Simulation summary

monoclinic BaAg2SiS2Te2 (C2), (1 0 0) surface, 14.2-Å-thick slab by r2SCAN (remark: doubtful: the cells may differ in a second way, such as a distortion that only some of them made, so their differences needn't come from the stated change) => electron affinity (EA) 3.77 eV
orthorhombic Pd2Co2Ni2Si3 (Amm2) by r2SCAN => calculated band gap Eg 0.00 eV
cubic Cs3TeO4F (P-43m), Cl_O, on 1 of 16 sublattice sites by HSE06 => calculated E_gap (HOMO-LUMO) 1.752 eV, total spin moment per cell 1 μ_B, maximum local spin moment 0.215 μ_B
SnGe7 (C2/m) by r2SCAN => density of electronic states g(E) within roughly 0.4 eV on either side of the Fermi level 0.033 states/eV per atom